First-principles data

When the (130) surface of Hf3CuO [Cmcm] is calculated with DFT-r2SCAN, the adsorption energy of whole N2 in r2SCAN is -2.98 eV.
We ran DFT-r2SCAN on the Ti$_{4}$MgN$_{5}$(001) surface [I4/m, #87] and found that its adsorption energy of whole N2 in r2SCAN is -0.23 eV.
When the orthorhombic perovskite strontium plumbate(001) surface is calculated with DFT-r2SCAN, the adsorption energy of whole N2 in r2SCAN is -0.15 eV.
When the RhNb$_{7}$(01-12) surface [R-3m, #166] is calculated with DFT-r2SCAN, the adsorption energy of whole N2 in r2SCAN is -3.17 eV.